We ran PBE on the (010) surface of PdAuSn8 (C222) (17.7 Å film) and found that its average nearest-neighbor distance is 2.819 Å, its height difference between the highest and lowest nuclei in the film is 14.52 Å and its minimum nearest-neighbour distance is 2.774 Å.
When the Ni2SeS (11-20) surface (P-6m2) (3.6 Å slab) is calculated with PBE, the average nearest-neighbor distance is 2.255 Å, the height difference between the highest and lowest nuclei in the film is 2.453 Å and the minimum nearest-neighbour distance is 2.210 Å.
When the Al9Ir2 (001) surface (P21/c) (8.7 Å slab) is calculated with PBE, the average nearest-neighbor distance is 2.500 Å, the height difference between the highest and lowest nuclei in the film is 8.189 Å and the minimum nearest-neighbour distance is 2.455 Å.
We ran LDA on the Pb2Na3 (110) surface (C2/m) (5.1 Å slab) and found that its average nearest-neighbor distance is 3.155 Å, its height difference between the highest and lowest nuclei in the film is 3.789 Å and its minimum nearest-neighbour distance is 3.149 Å.
When the NbTaO5 (010) surface (Cm) (5.8 Å slab) is calculated with PBEsol, the average nearest-neighbor distance is 1.870 Å, the height difference between the highest and lowest nuclei in the film is 5.175 Å and the minimum nearest-neighbour distance is 1.803 Å.
We ran PBEsol on the (10-10) surface of Sc2InAl3N6 (P31m) (4.9 Å film) and found that its average nearest-neighbor distance is 1.900 Å, its height difference between the highest and lowest nuclei in the film is 3.515 Å and its minimum nearest-neighbour distance is 1.815 Å.
We ran PBE on the elemental silver (111) surface (9.6 Å slab) and found that its average nearest-neighbor distance is 2.917 Å, its height difference between the highest and lowest nuclei in the film is 7.136 Å and its minimum nearest-neighbour distance is 2.910 Å.
We ran PBEsol on the MoTiN2 (10-10) surface (P-3m1) (9.8 Å slab) and found that its average nearest-neighbor distance is 2.076 Å, its height difference between the highest and lowest nuclei in the film is 8.600 Å and its minimum nearest-neighbour distance is 1.969 Å.